DFT results

Crystal; Space group; Case; Theory; Remark; Result
trigonal tellurium; P3_121, #152; -2% uniaxial deformation along [1-100]; PBE+D3(BJ); -; "elastic strain energy 1.386 meV/atom; longitudinal stress in uniaxial tension (+) or compression (−) -0.695 GPa"
Ge2BiSb3Te8; C222, #21; -; MACE-MPA-0 (machine-learned potential); without LO-TO splitting; highest phonon wavenumber at q = 0 (without LO–TO splitting) 141 cm^-1
Sr3Te2O9; R-3c; -; HSE06@PBE; -; theoretical smallest valence-to-conduction band gap at the same k-point 4.149 eV
bismuth phosphide (BiP); F-43m, #216; -; LDA (VWN); -; mean density of states in a window of roughly ±0.2 eV centred on EF 0.461 states/eV per atom
Hf4SSe6Te; P3m1, #156; -1.5% uniaxial deformation along [1-100]; PBE+D3(BJ); -; atomic volume 24.1 Å³/atom
ScMnO3; R-3c, #167; -; r2SCAN; -; theoretical energy gap 0.00 eV
ZrHfSi2; P2_1/m, #11; -; vdW-DF-cx; -; mean density of states in a window of roughly ±0.2 eV centred on EF 0.236 states/eV per atom
TaZrSi2; R-3m, #166; biaxial ε∥ = +2%, (0001) plane; WC; -; "electronic density of states at the Fermi level N(EF) 0.554 states/eV per atom; mean in-plane stress σ∥ (positive = tensile) 2.178 GPa"
cubic perovskite KNiF3; Pm-3m; -; mBJ; -; magnetic moment 0.00 μ_B/atom
RbCaScN2; P-4m2, #115; -; r2SCAN; -; atomic volume 23.7 Å³/atom
PZT 50/50 (Pb2ZrTiO6); P4mm, #99; biaxial ε∥ = -1.2%, (110) plane; PBEsol; doubtful; me* 0.76 m₀
HfZrTa2Te8; P2/m, #10; +1.2% uniaxial deformation along [010]; r2SCAN+D3(BJ); -; "mean density of states in a window of roughly ±0.4 eV centred on EF 0.428 states/eV per atom; elastic strain energy 0.828 meV/atom; longitudinal stress in uniaxial tension (+) or compression (−) 0.881 GPa"